Calculated properties

LDA predicts that VSi in P213 (remark: doubtful: it includes the strain energy of another functional's geometry) has a formation energy of -0.50 eV atom⁻¹.
LDA predicts that GaAl₃Bi₄O₁₂ in P1̄, no. 2 has a formation energy of -2.12 eV atom⁻¹.
PET-MAD-S 1.6 (machine-learned potential) gives C40 tantalum digermanide in P6₄22, no. 181 a formation energy of -0.19 eV atom⁻¹.
PBEsol gives Na₂AsPS₄ in P1, no. 1 a formation energy of -0.61 eV atom⁻¹.
PBEsol gives Cu₂RuAl₃Co₂ in I4mm, no. 107 (remark: doubtful: it relaxed to a cell whose proportions differ from the given one's by over 8%) a formation energy of -0.23 eV atom⁻¹.
vdW-DF3-opt2 predicts that RbNaAg2Se2Te4 in C2 (remark: doubtful: it includes the strain energy of another functional's geometry) has a formation energy of -0.29 eV atom⁻¹.
r²SCAN+rVV10 predicts that gallium niobate in I4₁md, no. 109 has a formation energy of -2.57 eV atom⁻¹.
PBEsol predicts that Gd₃As₂Bi in P3̄m1, no. 164 has a formation energy of -1.35 eV atom⁻¹.